Compound  Symmetry  Functional  Result
TmNi2P2  I4/mmm  r²SCAN  imaginary dielectric function ε$_{2}$ (interband only) at 0.5 eV 12; imaginary dielectric function ε$_{2}$ (interband only) at 0.75 eV 28; imaginary dielectric function ε$_{2}$ (interband only) at 1 eV 28; imaginary dielectric function ε$_{2}$ (interband only) at 1.25 eV 32; imaginary dielectric function ε$_{2}$ (interband only) at 1.5 eV 19; imaginary dielectric function ε$_{2}$ (interband only) at 2 eV 12
Gd4ZrO4Se4  C2/m  r²SCAN  energy above hull (E$_{hull}$) 19 meV per atom; E$_{coh}$ per atom 6.28 eV per atom; crystallographic density D$_{x}$ 6.89 g cm⁻³
LiNbO3  Pnma  r²SCAN  m$_{e}$* along b 0.53 m0; electron m* (∥ a) 0.74 m0; m$_{e}$* along c 0.82 m0
Sc$_{4}$Co  I4$_{1}$/amd  r²SCAN  absorption cross section per particle volume (C$_{abs}$/V) for a small sphere immersed in water, 400 to 700 nm 16 μm²/μm³; absorption cross section per particle volume (C$_{abs}$/V) for a small sphere immersed in water, 700 to 1350 nm 5.9 μm²/μm³
Rb2US2Cl4  C2/m  r²SCAN+rVV10  modulus of the chlorine nuclear quadrupole coupling e²Qq/h 9.83 MHz; highest nuclear quadrupole resonance frequency of chlorine 5.61 MHz
Sr$_{3}$Y$_{2}$UN$_{6}$  C2/m  r²SCAN  U–N nearest-neighbor distance 2.24 angstrom; Y–N nearest-neighbor distance 2.45 angstrom; Sr–N nearest-neighbor distance 2.64 angstrom
La$_{2}$ZnIn$_{8}$  P4/mmm  r²SCAN  shear modulus 22.2 GPa; Young's modulus of elasticity 58.6 GPa; ν 0.32; crystallographic density D$_{x}$ 7.28 g cm⁻³; B 53.5 GPa; Ranganathan–Ostoja-Starzewski anisotropy index 0.08
K2Li(NH2)3  P42/m  r²SCAN shifted to the HSE06 gap  ordinary refractive index at 589 nm 1.61; refractive index n$_{c}$ at 589 nm 1.59
ordered Zr$_{0.5}$Ti$_{0.5}$O$_{2}$  I4$_{1}$md  r²SCAN  electron density-of-states effective mass 6.8 m0; conduction-band effective DOS at 300 K 4.4e+20 cm^-3; energy of the next conduction band above the lowest one 0.00 eV; effective hole mass 2.0 m0; hole density-of-states effective mass 2.1 m0; valence band effective density of states N$_{v}$ at 300 K 7.5e+19 cm^-3
Au$_{5}$Zn$_{2}$Al  Pbam  r²SCAN  imaginary dielectric function ε$_{2}$ (interband only) at 3 eV 6.8; imaginary dielectric function ε$_{2}$ (interband only) at 5 eV 4.0
Sc$_{5}$Sn$_{3}$Si  P6$_{3}$/mcm  r²SCAN  Sc 3d orbital occupancy per atom 1.9; centre of gravity of the occupied Sc 3d states with respect to the Fermi energy -1.55 eV; Sn 5s orbital occupancy per atom 1.4; centre of gravity of the occupied Sn 5s states with respect to the Fermi energy -7.49 eV; Sn 5p orbital occupancy per atom 3.3; centre of gravity of the occupied Sn 5p states with respect to the Fermi energy -2.26 eV
CoCrWO$_{6}$  P4$_{2}$nm  r²SCAN+U  average Bader volume per Co atom 7.3 Å3; average Bader volume per Cr atom 7.6 Å3; average Bader volume per W atom 8.5 Å3; average Bader volume per O atom 11.2 Å3
Ti5RhIr6  Immm  r²SCAN  average Bader volume per Ti atom 8.6 Å3; average Bader volume per Rh atom 15.4 Å3; average Bader volume per Ir atom 19.6 Å3
HfNiCuZn  F$\bar{4}$3m  r²SCAN  reflectivity (450 nm) 31 %; reflectivity (550 nm) 52 %; reflectivity (633 nm) 52 %; reflectivity (650 nm) 51 %
K$_{6}$OCl$_{4}$  R$\bar{3}$c  r²SCAN+rVV10  effective mass of electrons 0.48 m0
La$_{4}$Hf$_{3}$O$_{12}$  P$\bar{1}$  r²SCAN  second-order elastic constant C$_{45}$ 1.0 GPa; second-order elastic constant C$_{46}$ 5.7 GPa; second-order elastic constant C$_{56}$ 8.8 GPa